Simulation summary

* zinc and molybdenum co-doped tetragonal-phase ZrO2 (P42/nmc), at 6.25% and 6.25% of cation sites, respectively, stress-free, Zr28Zn2Mo2O64 SQS supercell, one configuration: r²SCAN+rVV10 (remark: the tetragonal cell is distorted, and is tetragonal only on average; the cell is held, and may deform if free) mean Born effective charge of Zn 2.51 e, mean Born effective charge of Zr 5.45 e, mean Born effective charge of Mo 5.93 e, mean Born effective charge of O -2.65 e